Simulation summary

crystal  symmetry  theory  remark  result
Th7Pt3  P63mc  r²SCAN  -  elastic stiffness constant C11 121 GPa; elastic stiffness constant C12 67.0 GPa; elastic stiffness constant C13 63.1 GPa; elastic stiffness constant C33 117 GPa; elastic stiffness constant C44 27.6 GPa
La9Co2In3  P-3m1  r²SCAN  -  elastic stiffness constant C11 69.4 GPa; elastic stiffness constant C12 25.2 GPa; elastic stiffness constant C13 19.6 GPa; elastic stiffness constant C33 75.3 GPa; elastic stiffness constant C44 19.6 GPa; elastic stiffness constant C14 -5.6 GPa
Hf1 Mn2 O8 Ta1  Cmmm  r2SCAN+U  -  elastic stiffness constant C44 115 GPa; elastic stiffness constant C55 68.7 GPa; elastic stiffness constant C66 43.7 GPa
Hf1 N4 Zr3  Pm-3m  r²SCAN  -  elastic stiffness constant C11 572 GPa; elastic stiffness constant C12 117 GPa; elastic stiffness constant C44 128 GPa
O1 P2 Sc6  P21/c  r²SCAN  -  elastic stiffness constant C44 90.5 GPa; elastic stiffness constant C55 54.2 GPa; elastic stiffness constant C66 72.7 GPa; elastic stiffness constant C15 -6.4 GPa; elastic stiffness constant C25 1.9 GPa; elastic stiffness constant C35 -12.0 GPa
As1 P2 Sr4  I-42d  r2SCAN+rVV10  -  elastic stiffness constant C11 87.5 GPa; elastic stiffness constant C12 21.5 GPa; elastic stiffness constant C13 20.7 GPa; elastic stiffness constant C33 93.0 GPa; elastic stiffness constant C44 19.3 GPa; elastic stiffness constant C66 15.7 GPa
Ag1 Ba1 Cu1 Se2  Cmme  r2SCAN+rVV10  elastically unstable  elastic stiffness constant C11 70.0 GPa; elastic stiffness constant C12 30.4 GPa; elastic stiffness constant C13 35.7 GPa; elastic stiffness constant C22 108 GPa; elastic stiffness constant C23 52.4 GPa; elastic stiffness constant C33 75.7 GPa
C3 Nb2 V2  C2/m  r²SCAN  -  elastic stiffness constant C44 153 GPa; elastic stiffness constant C55 106 GPa; elastic stiffness constant C66 213 GPa; elastic stiffness constant C15 31.8 GPa; elastic stiffness constant C25 -26.0 GPa; elastic stiffness constant C35 14.2 GPa
Cd2P3I  C2/c  r²SCAN  -  elastic stiffness constant C11 96.1 GPa; elastic stiffness constant C12 45.1 GPa; elastic stiffness constant C13 23.9 GPa; elastic stiffness constant C22 96.4 GPa; elastic stiffness constant C23 29.3 GPa; elastic stiffness constant C33 85.2 GPa
Ag2 Ca3 Ge1  P-3m1  r²SCAN  -  elastic stiffness constant C11 84.8 GPa; elastic stiffness constant C12 27.7 GPa; elastic stiffness constant C13 23.6 GPa; elastic stiffness constant C33 87.6 GPa; elastic stiffness constant C44 24.9 GPa; elastic stiffness constant C14 -5.0 GPa
Zr8ZnC4  I4/m  r²SCAN  -  elastic stiffness constant C11 161 GPa; elastic stiffness constant C12 128 GPa; elastic stiffness constant C13 67.0 GPa; elastic stiffness constant C33 275 GPa; elastic stiffness constant C44 76.6 GPa; elastic stiffness constant C66 77.3 GPa
Sr2PtSn2  C2/m  r²SCAN  -  elastic stiffness constant C46 4.9 GPa
C13H18O2  P-1  r2SCAN+rVV10  -  elastic stiffness constant C45 -0.5 GPa; elastic stiffness constant C46 2.4 GPa; elastic stiffness constant C56 1.6 GPa
As2 P1 Sc4 Se1  P2/m  r²SCAN  -  elastic stiffness constant C11 178 GPa; elastic stiffness constant C12 47.1 GPa; elastic stiffness constant C13 58.4 GPa; elastic stiffness constant C22 177 GPa; elastic stiffness constant C23 59.1 GPa; elastic stiffness constant C33 165 GPa
Ca7 Sr2  P-31m  r²SCAN  -  elastic stiffness constant C11 31.0 GPa; elastic stiffness constant C12 9.8 GPa; elastic stiffness constant C13 7.1 GPa; elastic stiffness constant C33 34.9 GPa; elastic stiffness constant C44 7.0 GPa; elastic stiffness constant C15 5.2 GPa
Ca1 P1 Pd2 Si1  I4mm  r²SCAN  -  elastic stiffness constant C11 188 GPa; elastic stiffness constant C12 61.3 GPa; elastic stiffness constant C13 100 GPa; elastic stiffness constant C33 195 GPa; elastic stiffness constant C44 58.5 GPa; elastic stiffness constant C66 26.6 GPa
Au1 Sn1 Zr6  Pm-3  r²SCAN  -  elastic stiffness constant C11 226 GPa; elastic stiffness constant C12 58.3 GPa; elastic stiffness constant C44 53.6 GPa
Lu2Mn2O7  Fd-3m  r2SCAN+U  -  elastic stiffness constant C11 385 GPa; elastic stiffness constant C12 131 GPa; elastic stiffness constant C44 126 GPa
Cr1 Mg2 O4  C2/c  r2SCAN+U  -  elastic stiffness constant C11 227 GPa; elastic stiffness constant C12 132 GPa; elastic stiffness constant C13 134 GPa; elastic stiffness constant C22 232 GPa; elastic stiffness constant C23 130 GPa; elastic stiffness constant C33 232 GPa
MnNi15Al4  P4/mmm  r²SCAN  -  elastic stiffness constant C11 273 GPa; elastic stiffness constant C12 160 GPa; elastic stiffness constant C13 162 GPa; elastic stiffness constant C33 270 GPa; elastic stiffness constant C44 151 GPa; elastic stiffness constant C66 149 GPa
C5 N1 Sc12  C2/m  r²SCAN  -  elastic stiffness constant C46 -11.9 GPa
Ba1 Ca2 La1 Ni1  P4/mmm  r²SCAN  -  elastic stiffness constant C11 44.5 GPa; elastic stiffness constant C12 9.9 GPa; elastic stiffness constant C13 16.5 GPa; elastic stiffness constant C33 56.3 GPa; elastic stiffness constant C44 18.6 GPa; elastic stiffness constant C66 7.7 GPa
Fe1 Mo2 Nb3  Cmmm  r²SCAN  -  elastic stiffness constant C11 289 GPa; elastic stiffness constant C12 184 GPa; elastic stiffness constant C13 125 GPa; elastic stiffness constant C22 289 GPa; elastic stiffness constant C23 126 GPa; elastic stiffness constant C33 342 GPa
cadmium mercury thiocyanate  I-4  r²SCAN  -  elastic stiffness constant C16 -0.2 GPa
C1 N5 O2 Rb1  Cc  r²SCAN  -  elastic stiffness constant C44 13.8 GPa; elastic stiffness constant C55 9.8 GPa; elastic stiffness constant C66 7.1 GPa; elastic stiffness constant C15 1.2 GPa; elastic stiffness constant C25 4.2 GPa; elastic stiffness constant C35 0.1 GPa
Ca3 N6 Sn1 Zr2  C2/m  r²SCAN  -  elastic stiffness constant C11 336 GPa; elastic stiffness constant C12 101 GPa; elastic stiffness constant C13 73.3 GPa; elastic stiffness constant C22 336 GPa; elastic stiffness constant C23 73.5 GPa; elastic stiffness constant C33 335 GPa
Ca1 Ge3 Zn4  P4/mmm  r²SCAN  -  elastic stiffness constant C11 93.4 GPa; elastic stiffness constant C12 60.4 GPa; elastic stiffness constant C13 54.1 GPa; elastic stiffness constant C33 107 GPa; elastic stiffness constant C44 42.0 GPa; elastic stiffness constant C66 21.4 GPa
AlC4N2H4Br3  C2/c  r2SCAN+rVV10  -  elastic stiffness constant C46 -2.5 GPa
Bi2 O6 Te1  P21/c  r²SCAN  -  elastic stiffness constant C11 122 GPa; elastic stiffness constant C12 11.8 GPa; elastic stiffness constant C13 10.1 GPa; elastic stiffness constant C22 39.0 GPa; elastic stiffness constant C23 26.2 GPa; elastic stiffness constant C33 43.4 GPa
Ag1 Bi1 O2  P21/m  r2SCAN+rVV10  -  elastic stiffness constant C46 -1.3 GPa
La1 Sc1 Si1  P4/nmm  r²SCAN  -  elastic stiffness constant C11 114 GPa; elastic stiffness constant C12 39.9 GPa; elastic stiffness constant C13 38.7 GPa; elastic stiffness constant C33 121 GPa; elastic stiffness constant C44 37.0 GPa; elastic stiffness constant C66 50.1 GPa
Ag1 Al4 Ga1 S8  P-42m  r²SCAN  -  elastic stiffness constant C11 73.6 GPa; elastic stiffness constant C12 46.9 GPa; elastic stiffness constant C13 28.2 GPa; elastic stiffness constant C33 54.9 GPa; elastic stiffness constant C44 19.4 GPa; elastic stiffness constant C66 51.5 GPa